r2SCAN+U run on NdMn₂O₅ (space group Pbam, #55) finished: energy of formation = -2.62 eV per atom
r2SCAN+rVV10 run on Ca₂LaZn₂Ge₂ (space group R-3m, #166) finished: field gradient Vzz (Ge) = -1.12 ×10²¹ V/m², field gradient's asymmetry (Ge) = 0.00, quadrupole coupling size (Ge) = 5.32 MHz, highest NQR line (Ge) = 0.887 MHz
DFT (r2SCAN) run on Ta₃Mo₄ (space group R-3m, #166) finished: mean Bader basin volume (Ta) = 15.6 Å³, mean Bader basin volume (Mo) = 17.2 Å³
r2SCAN+rVV10 run on CsGdSeS (space group P6₃mc, #186) finished: nearest neighbours (Gd–S) = 2.81 Å, nearest neighbours (Gd–Se) = 2.90 Å, nearest neighbours (Cs–S) = 3.49 Å